{"compound": "CoSe2", "space_group": "C2/m, no. 12", "system": "(001) facet, slab thickness = 8.0 Å", "method": "HSE06", "electronic density of states near the Fermi level (within about 0.2 eV) [states/eV per atom]": 0.277}
{"compound": "Tl6SePo2", "space_group": "C2/m", "system": "(100) surface, 8.9 Å film", "method": "r2SCAN-L", "electronic density of states near the Fermi level (within about 0.2 eV) [states/eV per atom]": 0.071}
{"compound": "CoAu3Al6", "space_group": "P3m1", "system": "(11-20) surface, 6.3 Å film", "method": "HSE06", "remark": "doubtful", "electronic density of states near the Fermi level (within about 0.2 eV) [states/eV per atom]": 0.353}
{"compound": "AgAuYMg", "system": "(110) film, t ≈ 7 Å, outermost Ag atoms replaced with In", "method": "LDA", "electronic density of states near the Fermi level (within about 0.2 eV) [states/eV per atom]": 0.681}
{"compound": "Al3In2RhY3", "space_group": "P-62m, no. 189", "system": "(10-10) facet, slab thickness = 12.3 Å", "method": "HSE12", "electronic density of states near the Fermi level (within about 0.2 eV) [states/eV per atom]": 0.536}
{"compound": "WVAsP", "space_group": "Pmn2_1, no. 31", "system": "(100) facet, slab thickness = 9.8 Å", "method": "r2SCAN", "electronic density of states near the Fermi level (within about 0.2 eV) [states/eV per atom]": 0.596}
{"compound": "YMg2Sr", "space_group": "P4/mmm, no. 123", "system": "(110) facet, slab thickness = 8.4 Å", "method": "r2SCAN+SOC", "electronic density of states near the Fermi level (within about 0.2 eV) [states/eV per atom]": 1.353}
{"compound": "SnNiCuAg", "space_group": "Ama2, no. 40", "method": "r2SCAN", "electronic density of states near the Fermi level (within about 0.2 eV) [states/eV per atom]": 0.380}
{"compound": "Al2Ti", "space_group": "Pmmn, no. 59", "system": "(100) facet, slab thickness = 4.6 Å", "method": "r2SCAN", "electronic density of states near the Fermi level (within about 0.2 eV) [states/eV per atom]": 1.058}
{"compound": "NiAuSn6", "space_group": "R-3", "system": "(10-10) surface, 5.5 Å film", "method": "r2SCAN", "remark": "doubtful", "electronic density of states near the Fermi level (within about 0.2 eV) [states/eV per atom]": 0.489}
{"compound": "FeNi", "system": "(110) film, slab thickness ca. 10 Å, Miller indices {110} referred to the underlying cubic lattice", "method": "PBEsol", "electronic density of states near the Fermi level (within about 0.2 eV) [states/eV per atom]": 1.079, "electron spin polarization in an energy window around EF [%]": -66.98, "maximum site-projected spin moment [μB]": 2.958}
{"compound": "CoBaSi", "space_group": "P4/nmm, no. 129", "system": "(100) facet, slab thickness = 3.9 Å", "method": "r2SCAN+rVV10", "electronic density of states near the Fermi level (within about 0.2 eV) [states/eV per atom]": 0.476, "electron spin polarization in an energy window around EF [%]": 23.35, "maximum site-projected spin moment [μB]": 0.039}
{"compound": "Zr3NbN3", "space_group": "Cmcm", "system": "(001) surface, 4.6 Å film", "method": "r2SCAN+SOC", "electronic density of states near the Fermi level (within about 0.2 eV) [states/eV per atom]": 0.429}
{"compound": "1T-Ta2CS2", "method": "TM", "electronic density of states near the Fermi level (within about 0.2 eV) [states/eV per atom]": 0.254}
{"compound": "AuCaSr2", "space_group": "Pnma, no. 62", "system": "(110) facet, slab thickness = 9.4 Å", "method": "HSE06", "electronic density of states near the Fermi level (within about 0.2 eV) [states/eV per atom]": 0.699}
{"compound": "CuAgCo2", "space_group": "R3m, no. 160", "method": "TM", "electronic density of states near the Fermi level (within about 0.2 eV) [states/eV per atom]": 0.551, "mean Fermi velocity ⟨vF⟩ [10⁵ m/s]": 5.008, "electron spin polarization in an energy window around EF [%]": -46.29, "maximum site-projected spin moment [μB]": 1.758}